DFT results

Crystal & Case & Method & Remark & Band position (harmonic approximation) [cm^-1] \\
\hline
α-cristobalite SiO2(101) with 4.9 single silanols per nm² & band of the bend of OH bonded to Ru and Si (one mode per cell) at the reacting site before the step O-Ru(EtCp)* + N2H4 → O-Ru(NHNH2)* + EtCpH (earlier: Ru(EtCp)(dmpd) binds at O-H and loses dmpd as Hdmpd; dmpd = 2,4-dimethylpentadienyl), 1.6 nm² cell & rev-vdW-DF2 & such values missed their lab check in r2SCAN+rVV10 & 953 \\